First-principles data

DFT-LDA gives the (111) surface of Au3Zn (Pm-3m) (11.6 Å film) (remark: doubtful: the k-mesh, or the interpolation on it, may be too coarse) an electronic density of states near the Fermi level (within about 0.2 eV) of 0.385 states/eV per atom.
DFT (r2SCAN) predicts that the (110) surface of VTiGe<sub>2</sub>Si<sub>2</sub> (F222, #22) (thickness t = 8.2 Å) has an electronic density of states near the Fermi level (within about 0.2 eV) of 0.689 states/eV per atom.
DFT (PBEsol) gives the (010) surface of NiPtGeSi (Pmc2<sub>1</sub>, #26) (thickness t = 18.0 Å) an electronic density of states near the Fermi level (within about 0.2 eV) of 0.408 states/eV per atom.
DFT (PBEsol) predicts that the (100) surface of NbTi<sub>5</sub>N<sub>6</sub> (C2/m, #12) (thickness t = 9.0 Å) has an electronic density of states near the Fermi level (within about 0.2 eV) of 0.439 states/eV per atom.
DFT (PBEsol) predicts that the (100) surface of MoTiSi<sub>2</sub> (Pmn2<sub>1</sub>, #31) (thickness t = 3.9 Å) has an electronic density of states near the Fermi level (within about 0.2 eV) of 0.866 states/eV per atom.
DFT (PBEsol) predicts that the (110) surface of B2 FeRh (Pm-3m) (8.4 Å film) (remark: doubtful) has an electronic density of states near the Fermi level (within about 0.2 eV) of 0.882 states/eV per atom.
DFT (PBEsol) gives a thin (001)-oriented layer of Pd (~10 Å thick) an electronic density of states near the Fermi level (within about 0.2 eV) of 2.195 states/eV per atom.
DFT (r2SCAN) gives the (11-20) surface of FeNi (P-6m2, #187) (thickness t = 6.2 Å) an electronic density of states near the Fermi level (within about 0.2 eV) of 0.666 states/eV per atom and a maximum local spin moment of 3.170 μB.
r2SCAN+SOC gives a thin (110)-oriented layer of AlRu (~11 Å thick) an electronic density of states near the Fermi level (within about 0.2 eV) of 0.944 states/eV per atom.
DFT-LDA gives the (100) surface of AuSrSi<sub>3</sub> (I4mm, #107) (thickness t = 4.4 Å) an electronic density of states near the Fermi level (within about 0.2 eV) of 0.562 states/eV per atom.
DFT (PBEsol) predicts that the (010) surface of CoNiGeSi (Pmc21) (17.3 Å film) has an electronic density of states near the Fermi level (within about 0.2 eV) of 0.367 states/eV per atom.
DFT (PBE) gives the (110) surface of Heusler AlRu<sub>2</sub>Nb (thickness t = 8.7 Å) an electronic density of states near the Fermi level (within about 0.2 eV) of 0.589 states/eV per atom.
WC predicts that the (100) surface of Co2NiSi6 (Immm) (7.5 Å film) has an electronic density of states near the Fermi level (within about 0.2 eV) of 0.520 states/eV per atom.
DFT (PBE) gives a (001) film of In (about 11 Å thick, with Sn for the outermost In) an electronic density of states near the Fermi level (within about 0.2 eV) of 0.495 states/eV per atom.
DFT (PBE) predicts that a thin (001)-oriented layer of Au<sub>2</sub>Nb<sub>3</sub> (thickness ~8 Å, Cd replacing the outermost Au atoms) has an electronic density of states near the Fermi level (within about 0.2 eV) of 0.917 states/eV per atom.
DFT (r2SCAN) predicts that the (100) surface of Ni<sub>2</sub>CoSi<sub>6</sub> (Immm, #71) (thickness t = 5.7 Å) (remark: doubtful) has an electronic density of states near the Fermi level (within about 0.2 eV) of 0.491 states/eV per atom.
DFT (PBE) gives the (100) surface of IrRh2Sn (I4/mmm) (7.9 Å film) an electronic density of states near the Fermi level (within about 0.2 eV) of 0.893 states/eV per atom.
DFT-LDA predicts that an isolated sheet of PbGeCTe (R3m, #160) (3-layer stack) has an electronic density of states near the Fermi level (within about 0.2 eV) of 0.239 states/eV per atom.
DFT-LDA gives CoCu (C2/m) an electronic density of states near the Fermi level (within about 0.2 eV) of 0.870 states/eV per atom, an average band velocity magnitude at E<sub>F</sub> of 2.921 10⁵ m/s, a spin polarization P close to the Fermi level of -59.79 % and a maximum local spin moment of 1.471 μB.
DFT-LDA predicts that Mo<sub>2</sub>WC<sub>3</sub> (P-6m2, #187) has an electronic density of states near the Fermi level (within about 0.2 eV) of 0.190 states/eV per atom, a Hill-averaged shear modulus G<sub>H</sub> of 277.0 GPa, a Young's modulus (Voigt–Reuss–Hill average) of 675.0 GPa, a C<sub>11</sub> of 701.7 GPa, a C<sub>12</sub> of 240.1 GPa and a C<sub>13</sub> of 194.4 GPa.
DFT-LDA predicts that the (110) surface of CrS<sub>2</sub> (I-42d, #122) (thickness t = 7.2 Å) has an electronic density of states near the Fermi level (within about 0.2 eV) of 0.354 states/eV per atom, a spin polarization P close to the Fermi level of 99.96 % and a maximum local spin moment of 2.626 μB.
AM05 predicts that the (010) surface of Nb<sub>3</sub>AsP<sub>2</sub> (Imm2, #44) (thickness t = 15.2 Å) has an electronic density of states near the Fermi level (within about 0.2 eV) of 0.485 states/eV per atom.
DFT-LDA predicts that the (100) surface of ordered CrAs<sub>0.5</sub>Sb<sub>0.5</sub> (Pmn2<sub>1</sub>, #31) (thickness t = 5.5 Å) has an electronic density of states near the Fermi level (within about 0.2 eV) of 0.579 states/eV per atom, a spin polarization P close to the Fermi level of 53.91 % and a maximum local spin moment of 3.625 μB.
DFT-LDA gives a thin (100)-oriented layer of BaSi (~8 Å thick) an electronic density of states near the Fermi level (within about 0.2 eV) of 0.862 states/eV per atom.
DFT (PBE) predicts that the (11-20) surface of PdAgAu<sub>2</sub> (P-6m2, #187) (thickness t = 7.2 Å) has an electronic density of states near the Fermi level (within about 0.2 eV) of 0.517 states/eV per atom.
DFT (PBE) predicts that AuCoGe<sub>2</sub> (Pmn2<sub>1</sub>, #31) has an electronic density of states near the Fermi level (within about 0.2 eV) of 0.429 states/eV per atom.
PBE+SOC gives the (0001) surface of hexagonal close-packed Lu (thickness t = 13.7 Å) an electronic density of states near the Fermi level (within about 0.2 eV) of 2.208 states/eV per atom.
DFT (PBEsol) gives the (010) surface of Al<sub>7</sub>Co (C2/m, #12) (thickness t = 7.1 Å) (remark: doubtful) an electronic density of states near the Fermi level (within about 0.2 eV) of 0.627 states/eV per atom.
DFT-LDA predicts that AuLa (Cmcm, #63) has an electronic density of states near the Fermi level (within about 0.2 eV) of 0.752 states/eV per atom and an average band velocity magnitude at E<sub>F</sub> of 4.380 10⁵ m/s.
PBE+rVV10L gives a thin (0001)-oriented layer of Ag (thickness ~14 Å, Ti replacing the outermost Ag atoms) an electronic density of states near the Fermi level (within about 0.2 eV) of 0.878 states/eV per atom, a spin polarization P close to the Fermi level of 12.94 % and a maximum local spin moment of 0.571 μB.
DFT (r2SCAN) predicts that a thin (10-10)-oriented layer of CrTiSb<sub>2</sub> (~14 Å thick) (remark: doubtful) has an electronic density of states near the Fermi level (within about 0.2 eV) of 0.439 states/eV per atom, a spin polarization P close to the Fermi level of -24.01 % and a maximum local spin moment of 3.194 μB.
r2SCAN+D4 gives rocksalt CeS (remark: doubtful) an electronic density of states near the Fermi level (within about 0.2 eV) of 1.576 states/eV per atom.